DFT results

When intermetallic NbCrPt5 [C2/m] is calculated with r2SCAN, the largest atomic moment is 3.13 μB, the magnetisation is 0.00 T, the size of the spin polarisation at Fermi level is 0.00 % and the lead of parallel spins over the best other order is -147 meV per magnetic atom. When a (001) slab of Sr2Ti2RuN5 (strontium titanium ruthenium nitride) [Immm] is calculated with r2SCAN, the surface energy is 1.01 J/m2. We ran r2SCAN+rVV10 on ScAsTe [Pnma] and found that its shear modulus is 50 GPa and its Young's modulus is 124 GPa. When CdAg2GeTe4 [P-42_1m] is calculated with r2SCAN+rVV10, the energy of formation is -0.16 eV/atom. When B-site ordered inverse spinel Fe2NiO4 [P4_122] is calculated with HSE06, the energy of formation is -1.72 eV/atom. In experiments on Fe2NiO4 (trevorite, Fd-3m), the formation enthalpy is -258.1 kcal/mol. We ran r2SCAN+rVV10 on IrAs3 (iridium arsenide) [Im-3] and found that its energy of formation is -0.50 eV/atom. When Cu2CoScO5 (copper cobalt scandium oxide) [C2/m] is calculated with r2SCAN+U, the net moment is 0.00 μB/atom. When ScZrMn2Si2 (scandium zirconium manganese silicide) [P2_1/c] is calculated with r2SCAN, the largest atomic moment is 3.31 μB, the magnetisation is 0.00 T, the size of the spin polarisation at Fermi level is 0.00 % and the lead of parallel spins over the best other order is -92 meV per magnetic atom. We ran r2SCAN on Mg5Ta3N8 (magnesium tantalum nitride) [R-3m] and found that its bulk modulus is 212 GPa. When K3CuSb2 (potassium copper antimonide) [P2_1/c] is calculated with r2SCAN, the density is 3.27 g/cm³, the energy above competing phases is 50 meV/atom and the cohesive energy is 2.35 eV/atom. We ran r2SCAN on Mo3C2P [P-6m2] and found that its bulk modulus is 310 GPa. We ran r2SCAN+U+rVV10 on Zn2MnSnO6 (zinc manganese tin oxide) [R3] and found that its largest atomic moment is 2.65 μB, its magnetisation is 0.34 T and its lead of parallel spins over the best other order is 3 meV per magnetic atom. When Sc3B [P-3m1] is calculated with r2SCAN (remark: the magnetic order is undecided), the largest atomic moment is 0.62 μB, the magnetisation is 0.10 T, the size of the spin polarisation at Fermi level is 6 % and the lead of parallel spins over the best other order is -2 meV per magnetic atom. We ran r2SCAN on HfPtGe (hafnium platinum germanide) [Pnma] and found that its energy of formation is -0.96 eV/atom. When Li31Mg8Mn7N28 [P1] is calculated with r2SCAN (remark: the magnetic order is undecided), the largest atomic moment is 1.49 μB, the magnetisation is 0.19 T, the size of the spin polarisation at Fermi level is 100 % and the lead of parallel spins over the best other order is 2 meV per magnetic atom. When ScZrN [P3m1] (no spin) is calculated with r2SCAN, the density is 5.14 g/cm³, the cohesive energy is 6.12 eV/atom and the states at Fermi level is 0.906 per eV per atom. When Li2FeF4 (lithium iron fluoride) [Cmcm] is calculated with r2SCAN+U, the density is 3.72 g/cm³ and the energy above competing phases is 58 meV/atom. We ran r2SCAN+rVV10 on GeWO5 [P-1] and found that its calculated least direct gap is 1.39 eV. We ran r2SCAN+rVV10 on LaNbO3(O2) [P21/c] and found that its volume is 13.0 Å³/atom. When In4C10F7 [P1] (ISPIN = 1) is calculated with r2SCAN+rVV10, the density is 4.22 g/cm³ and the cohesive energy is 5.70 eV/atom. We ran r2SCAN on intermetallic ScMgNi5 [R3] and found that its largest atomic moment is 0.79 μB, its magnetisation is 0.18 T and its size of the spin polarisation at Fermi level is 46 %. When intermetallic MnInAl2 [P4_2/mnm] is calculated with r2SCAN, the volume is 18.3 Å³/atom. We ran HSE06 on Mn2GeO4 [I-42d] and found that its calculated band gap is 3.26 eV. When BaNi3Ir2O12 [P-3] is calculated with r2SCAN, the energy of formation is -1.13 eV/atom. When WGaSi (tungsten gallium silicide) [P3_212] is calculated with r2SCAN, the density is 10.96 g/cm³, the energy above competing phases is 92 meV/atom, the cohesive energy is 5.26 eV/atom and the states at Fermi level is 0.44 per eV per atom. When LuGa3O6 (lutetium gallium oxide) [Pna2_1] is calculated with r2SCAN, the net moment is 0.00 μB/atom. We ran r2SCAN on Nb4AlC2 (niobium aluminum carbide) [Cmcm] and found that its calculated band gap is 0.00 eV. We ran r2SCAN+U+rVV10 on FeZnOCl3 [Pmmn] and found that its largest atomic moment is 3.86 μB, its magnetisation is 0.00 T and its lead of parallel spins over the best other order is -132 meV per magnetic atom. We ran r2SCAN+U+rVV10 on ZnSb3O5F [Cc] and found that its density is 5.85 g/cm³. We ran r2SCAN on ZnMoN2 (zinc molybdenum nitride) [P6_3mc] and found that its density is 7.49 g/cm³, its energy above competing phases is 8 meV/atom and its cohesive energy is 4.60 eV/atom. We ran r2SCAN+rVV10 on SnSb2O7 [C222_1] and found that its density is 6.80 g/cm³, its energy above competing phases is 9 meV/atom and its cohesive energy is 4.52 eV/atom. We ran r2SCAN+rVV10 on WMoO5 (tungsten molybdenum oxide) [Pc] and found that its volume is 11.8 Å³/atom.